## cubic Ti6AlSb(210) surface (Pm-3)
r2SCAN meta-GGA results
γ_surf: 1.75 J/m²

## tetragonal Cu2MgSiTe4(103) surface (I-42m)
GGA-PBEsol results
γ_surf: 0.43 J/m²

## beta-zirconium chloronitride(0001) surface
r2SCAN+D4 results
γ_surf: 0.09 J/m²

## cubic ZrPt(100) surface (Pm-3m)
r2SCAN meta-GGA results
γ_surf: 1.33 J/m²